Computed values

Q: What does PET-OMat-S (machine-learned potential) give for orthorhombic vanadium tungsten germanide (V$_{3}$WGe$_{8}$) (Immm)?
A: The ΔH$_{f}$ is -0.07 eV atom⁻¹.

Task: estimate the ωB97X result for Zr2SiGeO8 (I-4m2).
Answer: calculated bandgap 11.87 eV

Q: What does MACE-MPA-0 (machine-learned potential) give for trigonal RbCrS$_{2}$O$_{8}$ (P$\bar{3}$)?
A: The min. optical phonon freq. at Γ (imag. as negative) is 61.70 1/cm.

Task: estimate the GFN1-xTB (tight binding) result for rhombohedral B$_{5}$PAs$_{3}$Sb (R3m).
Answer: electron band mass 0.36 m₀